Calculations on MAX-phase V2GaC ((10-10)-plane biaxial strain: -2.4%) with PBEsol+DMFT yield a largest lasting moment of a d shell in the paramagnet of 0.147 μB, a largest instantaneous moment of a d shell of 1.785 μB and a mass enhancement of the quasiparticles of 1.202. Calculations on TiTaMoCo in Imm2 with PBEsol+DMFT yield a largest lasting moment of a d shell in the paramagnet of 0.519 μB, a largest instantaneous moment of a d shell of 1.738 μB and a mass enhancement of the quasiparticles of 1.468. Calculations on NiAg2CuIn2 in P3m1 ((0001)-plane biaxial strain: -3%) with PBEsol+DMFT yield a largest lasting moment of a d shell in the paramagnet of 0.061 μB, a largest instantaneous moment of a d shell of 0.938 μB and a mass enhancement of the quasiparticles of 1.188. With PBEsol+DMFT, we obtain for Li3NbS3Se in R3m a largest lasting moment of a d shell in the paramagnet of 0.047 μB and a largest instantaneous moment of a d shell of 1.659 μB.